- Cs2MoSe4 [Pnma], at 300 K: r2SCAN+rVV10 lattice contribution to the thermal conductivity 0.35 W/(m·K), isotopically pure κph 0.35 W/(m·K), polycrystalline lattice thermal conductivity (100 nm grain size) 0.31 W/(m·K), lattice thermal diffusivity 0.32 mm²/s, volumetric heat capacity at constant volume 1.10 MJ/(m³ K), Cv-weighted anharmonic phonon linewidth as % of frequency 4.5